4H-SiC (P63mc), C on Si's site next to C on Si's site, in its lowest form at each charge | DD-r²SCAN (remark: not checked against measurements) | relaxation volume of the defect with charge +1, electron chemical potential at the VBM: -15.3 Å^3 | defect relaxation volume in charge state +1 at E<sub>F</sub> = E<sub>CBM</sub>: -14.8 Å^3 | biaxial strain coefficient of the formation energy ((001) plane, tensile strain positive) in charge state +1, Fermi energy at the valence-band maximum: 319 meV/% | dE_f/dε for uniaxial stress ∥ [100] (ε > 0 in tension, q = +1, E<sub>F</sub> = E<sub>VBM</sub>, min. over orientations): 61 meV/% | maximum strain derivative of the defect formation energy over orientations, uniaxial tension along [100], charge state +1, Fermi level at the VBM: 211 meV/%